Relaxed structures from a DFT study of these cases:
- C on O's site with added H near the interface of amorphous HfO2 on amorphous InGa3Zn2O8
- C on O's site near the interface of amorphous HfO2 on amorphous InGa3Zn2O8

They can include metastable forms and reference structures, such as a clean host or a free molecule. Learned potentials proposed many of the starting structures, and made any amorphous part.

A periodic cell (CGa30HHf40In10O159Zn20, charge +5), relaxed in r2SCAN:
261
Lattice="11 0 0 0 11 0 0 0 25.96" pbc="T T T"
O 6.378 8.343 0.033
Ga 0.913 4.859 0.207
O 0.717 1.361 0.417
Ga 1.924 9.33 0.579
O 4.629 5.68 0.748
O 4.469 10.892 0.664
Zn 4.988 1.788 0.912
O 0.528 8.136 0.933
O 3.544 8.408 0.939
In 9.795 2.396 1.037
O 10.375 5.828 0.978
O 7.852 9.876 1.35
O 1.945 5.62 1.62
O 7.318 5.804 1.728
Zn 7.457 0.771 1.769
Zn 7.213 7.911 1.79
In 9.939 9.719 1.877
O 3.339 1.963 2.03
Zn 5.852 4.503 2.025
O 1.225 10.36 1.986
Ga 1.572 1.294 2.106
Zn 2.824 3.843 2.102
Ga 4.688 9.742 2.124
O 6.311 2.575 2.237
Ga 0.642 6.824 2.33
O 9.537 0.793 2.428
O 9.147 7.722 2.404
O 0.937 3.133 2.465
Ga 9.053 5.547 2.536
In 3.634 6.742 2.471
O 9.054 3.655 2.55
O 5.408 8.053 2.869
O 5.98 0.031 2.977
O 4.245 4.701 3.23
O 1.9 7.856 3.25
O 3.596 10.262 3.529
Zn 4.369 1.174 3.576
O 10.754 5.788 3.588
Zn 7.682 2.892 3.662
Ga 1.811 9.712 3.728
O 1.346 0.777 4.017
Ga 0.453 4.124 3.956
O 10.375 9.596 4.132
O 8.308 5.952 4.313
In 10.231 0.802 4.429
In 9.106 7.876 4.537
Ga 6.891 10.633 4.499
O 3.843 6.72 4.748
Ga 5.636 7.782 4.732
O 7.215 8.88 4.798
O 8.154 0.998 4.87
O 3.9 2.377 5.014
O 10.484 2.956 5.029
Ga 3.712 4.763 5.023
O 1.885 4.517 5.146
O 6.965 3.501 5.339
O 1.861 9.278 5.584
Ga 7.47 5.212 5.721
In 2.135 1.549 5.766
O 5.931 0.392 5.918
O 6.164 6.457 5.894
Ga 2.909 7.838 5.862
Zn 5.312 2.859 6.228
O 4.673 8.666 6.281
Zn 0.071 9.252 6.274
O 0.022 0.323 6.399
O 9.841 7.781 6.51
Ga 7.581 1.279 6.657
Ga 10.562 3.326 6.815
O 4.207 4.411 6.876
Ga 4.796 10.392 6.949
O 3.153 0.237 7.131
Zn 1.787 5.004 7.122
O 1.305 2.744 7.26
O 2.202 6.949 7.29
O 9.162 2.297 7.489
O 10.846 4.988 7.547
O 8.207 5.33 7.473
Zn 5.698 7.319 7.504
O 8.321 10.743 7.565
Ga 9.712 6.445 7.734
O 6.494 2.33 7.756
Ga 10.021 0.469 7.895
Ga 2.162 10.27 8.346
O 0.452 9.571 8.35
O 5.64 10.509 8.607
In 7.883 3.668 8.693
O 7.117 7.913 8.702
Ga 4.427 4.498 8.798
Ga 7.359 9.717 8.81
Zn 2.037 2.204 8.884
O 4.648 6.496 8.939
Ga 2.831 7.056 9.036
O 3.323 8.96 9.002
Zn 5.422 1.408 9.17
O 2.553 5.072 9.177
O 3.966 2.677 9.312
O 9.95 7.207 9.519
O 10.268 0.824 9.613
O 6.192 4.514 9.728
O 2.206 0.408 9.786
Ga 0.199 8.573 9.859
In 6.337 6.768 10.305
O 1.563 7.411 10.404
O 8.03 10.259 10.456
Ga 8.735 1.067 10.626
O 6.845 1.496 10.601
O 1.245 2.749 10.624
O 8.75 3.14 10.578
Ga 3.989 9.648 10.572
Ga 1.839 4.524 10.777
Zn 0.65 0.426 10.997
O 5.686 8.964 11.136
O 4.545 0.329 11.179
Ga 9.98 6.405 11.216
In 3.204 1.923 11.369
Zn 6.834 3.323 11.361
O 0.192 5.021 11.43
O 8.159 6.1 11.372
Ga 6.387 10.757 11.364
O 0.28 9.467 11.54
O 3.347 3.989 11.74
In 10.365 3.112 12.012
O 5.208 6.474 11.981
O 3.167 8.961 12.101
O 9.87 1.051 12.178
H 7.961 5.608 12.186
Ga 1.498 7.947 12.348
O 1.889 0.852 12.664
Ga 4.543 4.963 12.694
O 10.698 7.142 12.766
O 5.974 3.76 12.945
Zn 5.084 8.192 12.865
O 2.291 6.342 13.031
Zn 10.206 10.307 13.071
O 6.873 10.962 13.066
O 7.822 8.326 13.324
C 8.477 9.25 13.257
O 1.024 3.403 13.475
O 9.546 4.375 13.532
Zn 2.799 10.211 13.455
Hf 0.473 5.378 13.784
O 1.791 8.533 14.331
Hf 1.185 1.648 14.474
O 4.355 5.189 14.54
O 4.918 8.016 14.737
Hf 6.551 0.748 14.791
Hf 3.196 6.914 14.876
O 0.003 10.717 14.857
O 4.887 1.99 15.026
Zn 8.541 6.648 15.011
O 2.55 0.008 15.121
Hf 5.83 3.851 15.086
O 10.312 2.154 15.158
O 7.588 2.488 15.19
O 7.366 5.165 15.356
O 1.686 5.594 15.405
O 10.185 5.769 15.467
O 8.022 10.617 15.488
Hf 9.146 3.855 15.584
O 5.234 10.466 15.642
O 2.275 2.359 15.96
Hf 9.527 0.596 16.172
O 7.874 7.896 16.183
Hf 1.299 9.471 16.183
Hf 3.908 0.865 16.478
Hf 6.089 8.837 16.569
O 2.617 7.825 16.674
O 10.875 8.002 16.699
O 10.995 3.914 17.017
O 5.547 3.962 17.073
Hf 0.634 6.136 17.067
O 5.358 7.082 17.38
O 8.443 4.282 17.487
O 10.409 10.321 17.473
O 5.71 1.102 17.634
O 2.488 10.483 17.586
Hf 1.767 3.14 17.74
O 9.297 1.705 17.844
Hf 6.793 5.592 17.797
Hf 9.104 8.447 17.824
O 7.531 9.713 17.948
O 2.217 5.088 18.035
O 3.428 2.031 18.204
O 5.052 9.482 18.249
Hf 3.648 8.002 18.518
O 0.847 1.615 18.644
O 8.193 6.831 18.668
Hf 5.335 2.826 18.833
Hf 9.877 3.596 18.804
O 10.679 5.718 18.846
O 1.609 7.587 19.05
Hf 10.114 0.406 19.27
Hf 6.404 10.908 19.311
O 6.057 4.814 19.43
Hf 2.678 0.42 19.501
O 10.101 8.415 19.584
O 6.958 2.072 19.779
O 3.825 6.463 19.76
O 0.857 3.799 20.012
Hf 1.747 5.686 19.987
O 4.642 0.87 20.1
O 3.172 9.433 20.106
O 8.765 4.509 20.16
O 0.788 10.704 20.209
O 8.402 10.79 20.171
O 9.835 2.111 20.446
Hf 9.432 6.46 20.441
O 4.276 3.401 20.484
Hf 0.931 8.731 20.648
O 6.174 9.74 21.031
O 2.357 1.639 21.177
Hf 4.768 5.278 21.237
Hf 7.662 3.197 21.332
O 0.39 6.718 21.297
O 8.066 7.658 21.322
Hf 0.555 2.352 21.527
O 2.65 5.503 21.772
Hf 4.391 9.003 21.91
Hf 8.142 9.606 21.859
Hf 4.259 1.981 22.045
O 6.671 4.845 21.994
O 10.316 9.407 21.999
O 5.332 7.144 22.061
O 2.336 8.349 22.17
O 9.153 5.622 22.399
O 6.282 2.095 22.507
O 4.193 10.925 22.544
O 4.292 3.954 22.933
Hf 7.285 6.63 22.948
O 8.774 2.793 22.966
O 0.551 3.532 23.089
Hf 1.702 6.69 23.143
O 0.466 0.957 23.233
O 7.315 8.643 23.547
O 8.726 10.766 23.514
Hf 10.724 10.146 23.783
Hf 9.684 4.408 23.911
O 0.443 8.191 24.032
O 4.351 8.89 24.031
O 3.252 1.721 24.075
Hf 7.212 2.129 24.402
O 3.187 6.308 24.433
O 0.371 5.774 24.535
O 5.887 5.917 24.49
Hf 3.998 10.836 24.584
O 6.149 0.277 24.664
Hf 1.343 2.174 24.667
O 8.62 6.441 24.695
Hf 4.239 4.436 24.822
O 1.997 10.302 24.996
O 8.129 3.848 25.128
Hf 7.574 9.922 25.189
O 5.551 2.971 25.407
Hf 10.261 7.348 25.425
Hf 4.729 7.426 25.371
O 10.764 3.481 25.513
O 9.665 9.375 25.488
O 2.423 3.799 25.605
Zn 7.3 5.436 25.823
O 8.272 1.209 25.922

A periodic cell (CGa30HHf40In10O159Zn20, charge +7), relaxed in r2SCAN:
261
Lattice="11 0 0 0 11 0 0 0 25.96" pbc="T T T"
O 6.402 8.354 0.04
Ga 0.936 4.899 0.215
O 0.646 1.319 0.356
Ga 1.923 9.327 0.56
O 4.436 10.848 0.639
O 4.701 5.686 0.712
Zn 5.012 1.743 0.913
O 3.503 8.357 0.935
In 9.774 2.425 1.013
O 10.393 5.848 0.978
O 0.528 8.139 1.019
O 7.876 9.867 1.378
O 1.963 5.661 1.628
Zn 7.466 0.756 1.752
O 7.332 5.742 1.846
Zn 7.196 7.911 1.785
In 9.954 9.78 1.824
O 3.3 1.883 1.953
Zn 2.796 3.773 1.986
O 1.22 10.372 1.964
Ga 1.513 1.281 2.053
O 6.463 2.508 2.104
Zn 5.905 4.393 2.067
Ga 4.622 9.707 2.091
O 0.915 3.097 2.385
In 3.711 6.636 2.398
Ga 0.7 6.83 2.4
O 9.495 0.858 2.451
Ga 9.14 5.595 2.506
O 9.073 7.629 2.455
O 9.194 3.704 2.63
O 5.381 8.051 2.799
O 5.884 0.041 2.916
O 4.227 4.545 3.107
Zn 4.208 1.07 3.528
O 1.863 7.865 3.462
O 3.535 10.18 3.527
Zn 7.786 2.818 3.598
O 10.809 5.74 3.59
Ga 1.69 9.819 3.768
Ga 0.312 3.983 3.891
O 1.293 0.789 4.039
O 10.367 9.621 3.983
Ga 6.776 10.703 4.447
In 10.171 0.717 4.481
In 8.984 8.055 4.496
O 3.816 6.565 4.588
Ga 5.496 7.885 4.656
O 7.115 8.954 4.719
O 8.639 5.897 4.794
O 8.085 0.982 4.93
O 3.821 2.325 4.911
O 6.654 3.546 4.944
Ga 3.668 4.584 4.896
O 10.417 2.804 5.037
O 1.834 4.238 5.082
Ga 2.611 7.726 5.38
Ga 7.136 5.135 5.569
O 1.776 9.344 5.61
O 6.15 6.599 5.746
In 2.066 1.664 5.78
O 5.833 0.318 5.923
Zn 5.277 2.688 6.07
O 4.49 8.623 6.131
O 9.751 7.817 6.437
Zn 0.081 9.146 6.435
O 10.837 0.165 6.524
Ga 9.477 6.034 6.553
Ga 7.539 1.109 6.741
O 4.297 4.356 6.689
Ga 4.584 10.321 6.821
Ga 10.458 3.085 6.85
Zn 1.609 4.953 6.933
O 2 6.911 6.913
O 3.026 0.254 7.111
O 10.672 4.869 7.213
O 7.958 5.176 7.27
O 1.151 2.562 7.39
Zn 5.571 7.339 7.372
O 9.054 2.168 7.624
O 6.362 2.255 7.599
O 8.218 10.641 7.721
Ga 9.95 0.311 8.098
Ga 1.968 10.386 8.347
O 5.393 10.349 8.543
In 7.642 3.699 8.615
Ga 4.222 4.505 8.582
Ga 2.693 7.097 8.6
O 7.041 7.841 8.62
O 0.262 9.524 8.586
O 2.378 4.921 8.798
O 4.454 6.584 8.766
Ga 7.128 9.632 8.847
Zn 5.356 1.43 9.075
O 2.999 8.988 9.062
Zn 1.86 2.481 9.171
O 3.882 2.727 9.36
O 5.885 4.579 9.48
O 2.122 0.559 9.748
O 10.222 0.783 9.845
O 1.33 6.941 9.868
Ga 0.2 8.332 9.999
O 7.223 2.278 10.109
In 6.28 6.589 10.093
Ga 4.145 9.762 10.287
O 7.767 10.478 10.437
O 0.593 3.394 10.461
Ga 1.472 5.07 10.521
Ga 8.582 1.145 10.552
O 8.108 5.053 10.666
O 4.829 0.514 10.806
O 9.525 7.894 10.83
O 5.748 8.901 10.963
Zn 0.872 0.319 11.064
Zn 6.735 3.776 11.346
In 3.82 2.477 11.502
O 2.994 4.478 11.506
Ga 6.317 10.619 11.507
O 0.828 9.168 11.64
Ga 9.366 5.516 11.862
O 0.214 5.827 11.886
O 5.506 6.402 11.977
C 9.233 8.154 12.071
O 3.541 9.331 12.129
In 10.59 2.768 12.204
H 0.013 9.328 12.183
O 8.742 1.642 12.292
O 5.358 3.563 12.616
Ga 4.241 5.245 12.621
O 9.452 9.243 12.639
O 0.217 0.785 12.744
O 8.725 7.143 12.743
O 2.85 1.303 12.836
Zn 5.291 8.145 12.773
Ga 2.154 8.338 12.757
O 2.652 6.572 13.098
O 5.996 10.947 13.223
O 9.628 4.316 13.27
Zn 9.457 0.175 13.359
Zn 3.951 10.79 13.452
O 1.198 3.401 13.583
Hf 0.843 5.281 13.804
Hf 1.488 1.43 14.378
O 4.473 5.278 14.5
O 1.923 8.455 14.561
O 5.122 8.119 14.657
Zn 8.55 6.764 14.778
Hf 6.616 0.806 14.901
O 7.498 5.151 15.001
O 8.427 10.863 14.973
O 4.982 2.025 15.085
O 10.337 2.181 15.092
O 7.591 2.587 15.139
Hf 5.869 3.907 15.059
Hf 3.498 7.007 15.15
O 2.873 10.905 15.071
O 10.334 5.758 15.213
O 0.353 10.863 15.261
Hf 9.181 3.896 15.489
O 1.917 5.672 15.454
O 5.45 10.498 15.826
O 2.346 2.278 16
O 8.036 7.919 16.137
Hf 9.745 0.654 16.247
Hf 1.471 9.516 16.306
Hf 3.989 0.904 16.563
Hf 6.244 8.799 16.6
O 0.017 7.995 16.736
O 2.898 7.98 16.818
O 0.034 3.95 16.974
O 5.677 4.026 17.014
Hf 0.604 6.049 16.989
O 5.425 7.027 17.249
O 8.523 4.392 17.362
O 10.506 10.322 17.629
O 5.804 1.169 17.661
Hf 1.824 3.144 17.712
O 7.731 9.906 17.726
O 2.665 10.594 17.654
Hf 9.258 8.513 17.814
O 9.385 1.766 17.89
Hf 6.885 5.638 17.855
O 2.205 5.117 18.015
O 3.513 2.13 18.253
O 5.324 9.395 18.37
O 0.914 1.671 18.677
O 8.205 6.961 18.676
Hf 3.773 8.063 18.652
Hf 9.932 3.652 18.803
O 10.708 5.798 18.815
Hf 5.429 2.88 18.863
O 1.729 7.692 19.144
Hf 10.189 0.46 19.347
Hf 6.506 10.941 19.32
O 6.101 4.86 19.429
Hf 2.771 0.502 19.577
O 10.162 8.434 19.624
O 3.894 6.428 19.739
O 7.053 2.132 19.802
O 0.838 3.882 20.02
Hf 1.784 5.756 19.966
O 4.751 0.92 20.101
O 8.753 4.577 20.076
O 3.314 9.519 20.154
O 8.465 10.788 20.166
O 0.877 10.766 20.266
Hf 9.475 6.509 20.447
O 9.87 2.19 20.494
O 4.387 3.428 20.521
Hf 0.969 8.785 20.707
O 6.254 9.806 21.076
O 2.433 1.749 21.2
Hf 4.797 5.307 21.277
O 0.422 6.752 21.314
Hf 7.751 3.248 21.366
O 8.128 7.688 21.357
Hf 0.617 2.441 21.546
O 2.682 5.534 21.756
Hf 4.469 9.062 21.942
Hf 8.197 9.636 21.896
O 6.711 4.876 22
O 10.374 9.458 22.035
Hf 4.339 2.039 22.088
O 5.383 7.184 22.067
O 2.395 8.376 22.184
O 9.182 5.595 22.385
O 6.357 2.137 22.523
O 4.232 10.984 22.553
O 8.812 2.831 23.034
O 4.328 3.994 22.958
Hf 7.328 6.645 22.959
O 0.597 3.59 23.123
Hf 1.738 6.715 23.143
O 0.508 1.005 23.221
O 8.772 10.785 23.543
O 7.36 8.662 23.573
Hf 10.784 10.195 23.823
Hf 9.705 4.448 23.963
O 4.379 8.93 24.043
O 3.274 1.768 24.105
O 0.483 8.221 24.062
Hf 7.245 2.151 24.436
O 3.223 6.313 24.428
O 5.941 5.935 24.495
O 0.409 5.812 24.554
Hf 3.994 10.872 24.585
O 6.161 0.302 24.688
Hf 1.351 2.207 24.672
O 8.664 6.422 24.712
Hf 4.271 4.445 24.859
O 1.986 10.308 24.981
O 8.184 3.844 25.241
Hf 7.598 9.957 25.197
Hf 4.761 7.444 25.344
O 5.571 2.977 25.42
Hf 10.294 7.373 25.442
O 10.808 3.515 25.532
O 9.707 9.397 25.526
O 2.46 3.815 25.684
O 8.321 1.164 25.891
Zn 7.311 5.448 25.883

A periodic cell (CGa30HHf40In10O159Zn20, charge +7), relaxed in r2SCAN:
261
Lattice="11 0 0 0 11 0 0 0 25.96" pbc="T T T"
O 6.41 8.363 0.053
Ga 0.952 4.892 0.235
O 0.658 1.294 0.359
Ga 1.941 9.311 0.563
O 4.428 10.824 0.639
O 4.724 5.667 0.715
Zn 5.036 1.71 0.925
O 3.512 8.331 0.942
In 9.798 2.407 1.026
O 10.413 5.837 1.012
O 0.548 8.124 1.039
O 7.908 9.845 1.395
O 1.972 5.636 1.66
Zn 7.497 0.734 1.758
Zn 7.215 7.887 1.776
In 9.986 9.763 1.831
O 7.347 5.713 1.856
O 3.315 1.848 1.959
Zn 2.812 3.738 1.98
Zn 5.929 4.352 2.031
O 1.25 10.35 1.977
Ga 1.526 1.252 2.058
O 6.497 2.476 2.133
Ga 4.625 9.671 2.081
O 0.929 3.064 2.383
In 3.728 6.582 2.393
Ga 0.704 6.808 2.425
O 9.53 0.835 2.459
Ga 9.143 5.575 2.546
O 9.085 7.601 2.458
O 9.232 3.68 2.67
O 5.382 8.003 2.781
O 5.892 -0.001 2.879
O 4.267 4.476 3.097
Zn 4.227 1.04 3.528
O 1.852 7.861 3.486
O 3.568 10.146 3.547
Zn 7.821 2.762 3.627
O 10.831 5.711 3.632
Ga 1.723 9.805 3.79
Ga 0.273 3.929 3.875
O 10.379 9.579 3.993
O 1.314 0.761 4.052
Ga 6.772 10.653 4.413
In 10.18 0.661 4.497
In 8.97 8.03 4.489
O 3.755 6.463 4.567
Ga 5.494 7.832 4.622
O 8.603 5.853 4.748
O 7.093 8.905 4.718
O 8.081 0.908 4.904
O 3.854 2.293 4.915
Ga 3.68 4.497 4.884
O 10.416 2.741 5.038
O 6.771 3.405 5.085
O 1.838 4.108 5.088
Ga 2.595 7.666 5.369
Ga 7.115 5.086 5.549
O 1.815 9.324 5.642
O 6.089 6.52 5.7
In 2.055 1.716 5.767
O 5.789 0.286 5.861
Zn 5.308 2.59 6.108
O 4.447 8.542 6.057
O 9.756 7.752 6.399
Zn 0.085 9.085 6.383
O 10.833 0.114 6.521
Ga 9.458 5.978 6.52
Ga 7.534 1.028 6.722
O 4.36 4.279 6.67
Ga 4.502 10.254 6.679
Ga 10.419 2.991 6.858
Zn 1.549 4.916 6.881
O 1.95 6.868 6.901
O 3.024 0.272 7.131
O 10.626 4.789 7.181
O 7.918 5.184 7.254
Zn 5.54 7.281 7.336
O 1.114 2.517 7.418
O 8.998 2.065 7.57
O 8.213 10.486 7.566
O 6.32 2.06 7.732
Ga 9.914 0.137 8.091
Ga 1.943 10.309 8.309
O 5.255 10.25 8.415
In 7.582 3.62 8.488
Ga 4.226 4.455 8.547
O 0.235 9.441 8.506
Ga 2.633 7.011 8.608
O 6.963 7.854 8.573
O 2.38 4.92 8.713
O 4.423 6.52 8.726
Ga 7.018 9.651 8.725
Zn 4.898 1.21 8.824
O 2.921 8.891 9.089
Zn 1.712 2.274 9.219
O 3.742 2.695 9.312
O 5.883 4.505 9.462
O 2.063 0.417 9.774
O 10.217 0.601 9.836
O 1.2 6.816 9.874
Ga 0.182 8.36 10.004
In 6.208 6.634 10.089
O 7.491 10.87 10.107
O 8.117 2.906 10.304
Ga 4.042 9.699 10.333
Ga 1.511 4.883 10.38
O 0.532 3.321 10.475
Ga 8.664 1.202 10.583
O 4.721 0.5 10.713
O 9.486 7.885 10.819
O 5.747 8.952 10.932
O 7.819 5.523 10.966
Zn 0.786 0.051 11.113
Zn 6.773 3.883 11.316
H 0.491 6.605 11.442
Ga 6.273 10.684 11.404
In 3.838 2.446 11.459
O 2.958 4.436 11.475
O 0.762 9.093 11.595
O 0.135 5.828 11.905
O 5.21 6.526 11.881
Ga 9.203 5.682 12.028
C 9.143 8.324 11.998
O 3.514 9.31 12.164
In 10.473 2.746 12.253
O 8.896 9.506 12.262
O 8.678 1.456 12.399
O 5.356 3.586 12.532
Ga 4.199 5.216 12.588
O 0.237 0.825 12.748
Ga 2.014 8.405 12.734
Zn 5.249 8.202 12.783
O 2.909 1.331 12.868
O 8.997 7.372 12.915
O 2.474 6.583 13.105
O 5.947 10.989 13.119
O 9.637 4.383 13.27
Zn 9.567 -0.001 13.374
Zn 3.949 10.774 13.464
O 1.19 3.418 13.556
Hf 0.873 5.285 13.875
Hf 1.526 1.466 14.351
O 4.462 5.319 14.45
O 1.933 8.514 14.564
Hf 6.693 0.898 14.712
O 5.107 8.169 14.689
Zn 8.627 6.854 14.871
O 7.524 5.252 15.033
O 8.448 10.905 15.012
O 5.053 2.094 15.093
O 10.356 2.27 15.119
O 7.612 2.688 15.087
Hf 5.891 3.993 15.094
Hf 3.452 7.065 15.085
O 2.918 10.925 15.095
O 10.367 5.808 15.257
O 0.372 10.913 15.259
Hf 9.196 3.971 15.541
O 1.953 5.642 15.502
O 5.588 10.619 15.765
O 2.41 2.324 15.961
Hf 9.768 0.731 16.247
O 8.054 8.006 16.188
Hf 1.494 9.572 16.311
Hf 4.075 0.946 16.547
Hf 6.264 8.895 16.614
O 0.032 8.049 16.758
O 2.881 7.96 16.809
O 0.066 4.02 17
O 5.691 4.096 17.036
Hf 0.675 6.13 17.056
O 5.481 7.117 17.337
O 8.536 4.433 17.398
O 10.501 10.38 17.632
O 2.673 10.641 17.649
O 5.815 1.214 17.722
Hf 1.86 3.177 17.657
O 7.719 9.925 17.816
O 9.392 1.821 17.903
Hf 6.91 5.701 17.905
Hf 9.275 8.567 17.853
O 2.253 5.125 18.067
O 3.536 2.161 18.246
O 5.268 9.508 18.328
Hf 3.798 8.085 18.638
O 0.917 1.76 18.674
O 8.254 6.991 18.713
Hf 9.983 3.69 18.832
O 10.739 5.827 18.838
Hf 5.438 2.922 18.884
O 1.745 7.692 19.131
Hf 6.521 10.988 19.343
Hf 10.196 0.508 19.353
O 6.116 4.9 19.463
Hf 2.792 0.538 19.568
O 10.198 8.466 19.649
O 7.056 2.159 19.832
O 3.928 6.491 19.787
Hf 1.822 5.772 20.008
O 4.751 0.951 20.139
O 0.824 3.943 20.115
O 8.777 4.603 20.096
O 3.306 9.538 20.155
O 0.892 10.803 20.244
O 8.492 10.831 20.201
O 9.883 2.221 20.515
O 4.391 3.459 20.535
Hf 9.515 6.528 20.473
Hf 1.011 8.819 20.703
O 6.274 9.809 21.073
O 2.444 1.767 21.211
Hf 4.832 5.33 21.302
O 0.461 6.785 21.333
Hf 7.785 3.264 21.383
O 8.162 7.701 21.38
Hf 0.633 2.461 21.569
O 2.719 5.556 21.792
Hf 4.486 9.068 21.941
Hf 8.227 9.651 21.905
O 6.744 4.888 22.024
O 10.414 9.477 22.047
Hf 4.356 2.047 22.092
O 5.419 7.199 22.099
O 2.418 8.395 22.2
O 9.22 5.607 22.412
O 6.378 2.148 22.542
O 4.256 10.986 22.561
O 4.359 3.999 22.974
Hf 7.359 6.657 22.98
O 8.838 2.834 23.054
O 0.53 1.008 23.239
O 0.623 3.593 23.161
Hf 1.756 6.735 23.163
O 7.39 8.672 23.589
O 8.795 10.79 23.559
Hf 10.811 10.199 23.841
Hf 9.729 4.446 23.984
O 4.399 8.929 24.046
O 3.295 1.771 24.119
O 0.499 8.22 24.084
Hf 7.264 2.15 24.45
O 5.964 5.935 24.509
O 3.237 6.309 24.451
O 0.432 5.813 24.58
Hf 4.007 10.87 24.588
O 6.176 0.305 24.713
Hf 1.371 2.203 24.688
O 8.682 6.421 24.739
Hf 4.287 4.437 24.874
O 2.002 10.296 24.985
Hf 7.622 9.958 25.211
O 8.208 3.835 25.263
Hf 4.779 7.441 25.341
O 5.593 2.976 25.455
Hf 10.313 7.367 25.466
O 9.73 9.393 25.541
O 10.828 3.508 25.556
O 2.481 3.807 25.712
O 8.342 1.153 25.903
Zn 7.329 5.439 25.891
